Calculated properties

W$_{3}$VCN (#44) by optB86b-vdW → D(E) averaged from about 0.2 eV below to about 0.2 eV above E$_{F}$ 0.408 states/eV per atom